[r2SCAN] NbWMoCr [F-43m]: magnetic moment = 0.02 μ_B/atom
[r2SCAN] GaGe2V5 [#140]: magnetic moment = 0.00 μ_B/atom